First-principles data

* Cu5AuSn2 [Amm2]: r2SCAN meta-GGA density of states N(E) averaged over approximately EF ± 0.2 eV 0.245 states/eV per atom
* FeSi-type OsSi [P2₁3]: DFT (PBEsol) compression modulus 234 GPa
* Pb₂CdSeTe₂ [I4mm], +1% biaxial strain in the (001) plane: PET-MAD-S 1.6 (machine-learned potential) energy difference ΔE with respect to the unstrained lattice 1.909 meV atom⁻¹, mean biaxial stress (tension positive) 0.945 GPa
* CdZn₅O₆ [P4̄m2]: DFT (PBE) harmonic mean of the directional hole effective masses 0.229 m0
* InNbO₄ [Cmmm], +2% biaxial strain in the (001) plane: DFT (PBE) electron effective mass 0.57 m0
* ordered Zr₀.₅Ti₀.₅Si [Pmc2₁], -1% uniaxial strain along [001]: r2SCAN meta-GGA volume per atom 16 A^3/atom
* LiIrIn₂ [Fm3̄m]: DFT (PBE) E_f -0.3 eV atom⁻¹
* LaYO₃ [P3m1], +2.4% biaxial strain in the (0001) plane, other dimensions held: PW91 calculated band gap Eg 3.9 eV
* ordered ZnS₀.₅Se₀.₅ [R3m]: DFT (PBEsol) E_f -0.7 eV atom⁻¹
* Ta₈C₅ [R3̄m], +3% uniaxial strain along [0001]: DFT-LDA density of states N(E) averaged over approximately EF ± 0.4 eV 0.441 states/eV per atom
* SnSiO4 [F-43m]: DFT (PBEsol) electron effective mass 0.48 m0
* L12 Zr₃Al: PET-OMat-S (machine-learned potential) E_f -0.3 eV atom⁻¹
* InBNP [P3m1]: DFT (PBEsol) (remark: without LO-TO splitting) top zone-centre optical mode 928 1/cm
* MgZn₂O₃ [P3m1], +1.5% biaxial strain in the (0001) plane: DFT (PBE) out-of-plane strain normal to (0001) -1.530 %
* BeCd₄Se₂Te₃ [Cm], +2% uniaxial strain along [001]: PET-OMAD-S+D3(BJ) (machine-learned potential) energy difference ΔE with respect to the unstrained lattice 0.995 meV atom⁻¹, uniaxial stress (tension positive) 0.606 GPa
* Ba₂HfTiO₆ [Fm3̄m]: DFT (PBE) (remark: without LO-TO splitting) top zone-centre optical mode 758 1/cm
* Mg₂HgIn₂Bi [Pm]: DFT (PBEsol) volume per atom 24 A^3/atom
* Cd₃P₂ [Pn3̄m]: rSCAN (remark: doubtful: it includes the strain energy of another functional's geometry) E_f 0.1 eV atom⁻¹ [experiment: Cd3P2 (P42/nmc): formation enthalpy -24 kcal/mol]
* ordered Mg₀.₂Zn₀.₈O [I4̄m2], at 7.5 GPa: r2SCAN meta-GGA harmonic mean of the directional hole effective masses 0.814 m0
* ordered Zr₀.₂₅Ti₀.₇₅O₂ [P2]: r2SCAN meta-GGA min. optical phonon freq. at Γ (imag. as negative) 122.3 1/cm
* Sn₄Ge₂Se₃Te₃ [P3m1]: PET-OMat-S (machine-learned potential) E_f -0.3 eV atom⁻¹
* AlVO3 [R3c]: PET-OMat-S (machine-learned potential) compression modulus 210 GPa
* Ba₃ZrTi₂O₉ [Cmmm], +1.6% uniaxial strain along [100]: DFT (PBE) (remark: doubtful: the result may have an error that comes from the set-up or the analysis) electron effective mass 0.67 m0
* InGaN2 [R3m]: DFT (PBEsol) min. optical phonon freq. at Γ (imag. as negative) 102.5 1/cm
* YSnGe [Cmcm]: DFT (PBE) density 6.491 g cm⁻³, mean NN distance 3.002 Å, cell length a 4.434 Å, b-axis length 10.36 Å, c lattice constant 6.241 Å, average Sn-site bond length (10 nearest neighbors) 3.142 Å
* orthorhombic tridymite (SiO₂) [C222₁]: DFT-LDA (remark: doubtful) harmonic mean of the directional hole effective masses 2.250 m0
* Na₂MnV₃O₈ [R3]: DFT (PBE) (remark: not the ground state) highest spin moment of any atom 4.240 μB
* Si [Ia-3]: PET-OMAD-S (machine-learned potential) compression modulus 85 GPa [experiment: bulk modulus 117 GPa (Si-III (bc8), pressure derivative fixed at 5, compression)]
* NbCrN₂ [Pmm2]: DFT (PBEsol) longest N bond length in the first coordination shell 2.155 Å
* In₂ScAlO₆ [P6̄m2]: DFT (PBEsol) compression modulus 179 GPa
* CuInSn₂P₄ [I4̄]: PBE+rVV10L (remark: doubtful: the gap is so narrow that the bands may be inverted) harmonic mean of the directional hole effective masses 0.067 m0
* CoNiSi2 [Pmn21]: GFN1-xTB (tight binding) volume per atom 13 A^3/atom